Simulation summary

monoclinic SnV4O12 in C2, valence-band holes by r²SCAN + SOC (remark: The holes are so heavy that they may hop rather than move in bands, which the calculation assumes) => Seebeck coefficient α for a doping density of 1e+18/cm³ at 300 K 721 μV/K, Seebeck coefficient α for a doping density of 1e+19/cm³ at 300 K 523 μV/K, Seebeck coefficient α for a doping density of 1e+20/cm³ at 300 K 326 μV/K, Seebeck coefficient α for a doping density of 1e+21/cm³ at 300 K 139 μV/K
trigonal Cu2InGaO4 in P-3m1, conduction electrons by HSE06 + SOC => Seebeck coefficient α for a doping density of 1e+18/cm³ at 300 K -392 μV/K, Seebeck coefficient α for a doping density of 1e+19/cm³ at 300 K -202 μV/K, Seebeck coefficient α for a doping density of 1e+20/cm³ at 300 K -62 μV/K
monoclinic C2H2N8O3Pb in C2/c, conduction electrons by HSE06 + SOC => Seebeck coefficient α for a doping density of 1e+18/cm³ at 300 K -643 μV/K, Seebeck coefficient α for a doping density of 1e+19/cm³ at 300 K -446 μV/K, Seebeck coefficient α for a doping density of 1e+20/cm³ at 300 K -251 μV/K, Seebeck coefficient α for a doping density of 1e+21/cm³ at 300 K -81 μV/K
cubic SrPdSi in P213, conduction electrons by HSE06 + SOC => Seebeck coefficient α for a doping density of 1e+18/cm³ at 300 K 8 μV/K, Seebeck coefficient α for a doping density of 1e+19/cm³ at 300 K 8 μV/K, Seebeck coefficient α for a doping density of 1e+20/cm³ at 300 K 8 μV/K, Seebeck coefficient α for a doping density of 1e+21/cm³ at 300 K 8 μV/K
monoclinic Au2B2SeS3 in C2, valence-band holes by r²SCAN + SOC => Seebeck coefficient α for a doping density of 1e+18/cm³ at 300 K 440 μV/K, Seebeck coefficient α for a doping density of 1e+19/cm³ at 300 K 249 μV/K, Seebeck coefficient α for a doping density of 1e+20/cm³ at 300 K 103 μV/K, Seebeck coefficient α for a doping density of 1e+21/cm³ at 300 K 66 μV/K
trigonal Bi2Mg4O9 in P-3c1, conduction electrons by HSE06 + SOC => Seebeck coefficient α for a doping density of 1e+18/cm³ at 300 K -360 μV/K, Seebeck coefficient α for a doping density of 1e+19/cm³ at 300 K -175 μV/K, Seebeck coefficient α for a doping density of 1e+20/cm³ at 300 K -54 μV/K
triclinic Ba2V2O7 in P-1, valence-band holes by r²SCAN + SOC (remark: The holes are so heavy that they may hop rather than move in bands, which the calculation assumes) => Seebeck coefficient α for a doping density of 1e+18/cm³ at 300 K 726 μV/K, Seebeck coefficient α for a doping density of 1e+19/cm³ at 300 K 528 μV/K, Seebeck coefficient α for a doping density of 1e+20/cm³ at 300 K 329 μV/K, Seebeck coefficient α for a doping density of 1e+21/cm³ at 300 K 126 μV/K
KNaSe in Pnma, electrons by HSE06 + SOC => Seebeck coefficient α for a doping density of 1e+18/cm³ at 300 K -318 μV/K, Seebeck coefficient α for a doping density of 1e+19/cm³ at 300 K -139 μV/K, Seebeck coefficient α for a doping density of 1e+20/cm³ at 300 K -37 μV/K
keatite (SiO2) in P43212, valence-band holes by HSE06 + SOC (remark: The holes are so heavy that they may hop rather than move in bands, which the calculation assumes) => Seebeck coefficient α for a doping density of 1e+18/cm³ at 300 K 762 μV/K, Seebeck coefficient α for a doping density of 1e+19/cm³ at 300 K 564 μV/K, Seebeck coefficient α for a doping density of 1e+20/cm³ at 300 K 366 μV/K, Seebeck coefficient α for a doping density of 1e+21/cm³ at 300 K 165 μV/K
double perovskite Ba2MgWO6 in Fm-3m, conduction electrons by HSE06 + SOC => Seebeck coefficient α for a doping density of 1e+18/cm³ at 300 K -635 μV/K, Seebeck coefficient α for a doping density of 1e+19/cm³ at 300 K -437 μV/K, Seebeck coefficient α for a doping density of 1e+20/cm³ at 300 K -244 μV/K, Seebeck coefficient α for a doping density of 1e+21/cm³ at 300 K -90 μV/K
monoclinic BaP2 in P21/c, valence-band holes by HSE06 + SOC => Seebeck coefficient α for a doping density of 1e+18/cm³ at 300 K 568 μV/K, Seebeck coefficient α for a doping density of 1e+19/cm³ at 300 K 374 μV/K, Seebeck coefficient α for a doping density of 1e+20/cm³ at 300 K 202 μV/K, Seebeck coefficient α for a doping density of 1e+21/cm³ at 300 K 81 μV/K
6-MnP4 in P-1, electrons by r²SCAN + SOC (remark: The undoped crystal's own electrons and holes change the coefficient by 10 μV/K or more up to 10¹⁸ per cm³ at 600 K and up to 10²⁰ at 900 K, and the second set's often at heavier doping and lower temperature too. Those values, of which some even have their sign reversed, hang on the gap, and on giving electrons and holes the same relaxation time. r2SCAN usually makes a gap too narrow. HSE06 gives these bands a gap of 1.61 eV) => Seebeck coefficient α for a doping density of 1e+18/cm³ at 300 K -654 μV/K, Seebeck coefficient α for a doping density of 1e+19/cm³ at 300 K -456 μV/K, Seebeck coefficient α for a doping density of 1e+20/cm³ at 300 K -261 μV/K, Seebeck coefficient α for a doping density of 1e+21/cm³ at 300 K -83 μV/K